Simulation summary

Compound, Symmetry, Case, Method, Remark, Result
GaPtLaAg2, "I4mm, tetragonal", -, DFT (PBEsol), -, volume 20 Å³ per atom
MgTiGa2, P4/mmm, +1.6% uniaxial strain along [001], PET-OMAD-S (machine-learned potential), -, volume 16 Å³ per atom
AlIrRuHf, "F-43m, cubic", -, RPA@r2SCAN, -, formation energy -1.0 eV per atom
Sr2LaNbO6, R-3, -, MACE-MPA-0+D3(BJ) (machine-learned potential), -, lowest optical phonon at the zone centre (negative if imaginary) 61.20 cm⁻¹
NiIrW2, "Pmm2, orthorhombic", -, DFT-LDA, -, volume 14 Å³ per atom
Zn2MgSrH7F, "Amm2, orthorhombic", -, DFT (PBEsol), doubtful: the cell and its end members may not have kept one structure, energy of mixing from SrMgZn2F8 and SrMgZn2H8 in the Cmmm structure -10.22 meV/atom
AlGa4In2N7, "Imm2, orthorhombic", -, PET-OMAD-S+D3(BJ) (machine-learned potential), -, elastic Debye temperature 518.6 K
ZnHg2MgS4, "I-42m, tetragonal", -, DFT (r2SCAN), without LO-TO splitting, highest zone-center phonon frequency 335 cm⁻¹